Task: estimate the optB88-vdW result for InGa2Al2As5 in R3m, #160 (remark: doubtful: it includes the strain energy of another functional's geometry).
Answer: formation energy from the elements -0.41 eV atom⁻¹

Q: What does DFT-PBEsol give for Ag2ZnPbTe4 in I-42m, #121?
A: The near-Fermi-level density of states (DOS, window half-width ≈ 0.2 eV) is 0.348 states/eV per atom, the Voigt–Reuss–Hill shear modulus is 11.82 GPa, the Young's modulus (Voigt–Reuss–Hill average) is 32.60 GPa, the C11 is 55.12 GPa, the C12 is 39.05 GPa and the C13 is 40.61 GPa.

Task: estimate the DFT-PBEsol result for MgTiRuIr in F-43m, #216 (remark: without LO-TO splitting).
Answer: highest Γ-point phonon frequency 349 cm-1

Task: estimate the DFT-r2SCAN result for CsAgMgTe2 in I-4m2, #119 (ε_[100] = -1.5%, uniaxial).
Answer: unit-cell edge length c 16.09 Å, theoretical density 5.129 g/cm³, ⟨dNN⟩ 3.077 Å, smallest first-neighbour distance of tellurium 2.852 Å, distance from Te to its farthest first-shell neighbor 2.865 Å and strain averaged over the two transverse directions 0.344 %